Computed values

1. rhombohedral Co1 Ni4 in R3̄m, #166, neutral Ni-site vacancy (next to 3 Co and 9 Ni), Co-rich case, periodic cell with 35 atoms: DFT (PBEsol) formation energy E_f 1.83 eV
2. tetragonal Cu2 Hg1 Se4 Si1 in I4̄2m, #121, neutral Si antisite on the Cu site, 32-atom host supercell, chemical potentials taken from the elemental phases: DFT (PBEsol) (remark: doubtful) formation energy E_f 1.94 eV
3. cubic Mo1 Nb2 Ru1 in Fm3̄m, #225, neutral Ru-site vacancy, 32-atom host supercell, chemical potentials taken from the elemental phases: r2SCAN+D3(BJ)+SOC formation energy E_f 3.39 eV
4. orthorhombic Co1 Ni1 Ru1 V1 in Pmmm, #47, neutral vanadium-site vacancy, 32-atom host supercell, chemical potentials taken from the elemental phases: DFT (PBEsol) formation energy E_f 3.49 eV
5. monoclinic Au5 In8 Sb2 in Cm, #8, neutral In-site vacancy (site 4 of 8), 45-atom host supercell, chemical potentials taken from the elemental phases: r2SCAN+SOC (remark: doubtful: it includes the strain energy of another functional's geometry) formation energy E_f 0.14 eV
6. monoclinic Al5 As5 In1 Sb1 in Cm, #8, neutral Sb antisite on the As site (site 5 of 5), 36-atom host supercell, chemical potentials taken from the elemental phases: revTPSS (remark: doubtful: it includes the strain energy of another functional's geometry) formation energy E_f 0.77 eV
7. LiLa2RuO6 in P21/c, neutral O interstitial, 40-atom cell, from the pure elements: MACE-MPA-0 (machine-learned potential) (remark: not the ground state) formation energy E_f 1.16 eV
8. trigonal B6 Ta1 Ti2 in P3̄1m, #162, neutral Ti-site vacancy, 54-atom host supercell, chemical potentials taken from the elemental phases: DFT (PBEsol) formation energy E_f 3.99 eV
9. cubic Ba2 Mg1 O6 Sb1 in Fm3̄m, #225, neutral O interstitial, 30-atom host supercell, chemical potentials taken from the elemental phases: hybrid DFT (HSE06) (remark: doubtful: it includes the strain energy of another functional's geometry) formation energy E_f 1.09 eV
10. trigonal Co1 H6 Li1 Na2 in P3̄m1, #164, neutral Li antisite on the Co site, 60-atom host supercell, chemical potentials taken from the elemental phases: r2SCAN+rVV10 formation energy E_f 5.05 eV
11. HfSnSe2Te2 in P-3m1, neutral Te-on-Sn antisite, 24-atom cell, from the pure elements: rev-vdW-DF2 (remark: doubtful: it includes the strain energy of another functional's geometry) formation energy E_f 1.04 eV
12. monoclinic ordered In₀.₅Al₀.₅As₀.₂₅Sb₀.₇₅ in Pm, #6, neutral Sb-site vacancy (site 2 of 3), 32-atom host supercell, chemical potentials taken from the elemental phases: DFT (PBEsol) (remark: doubtful) formation energy E_f 1.92 eV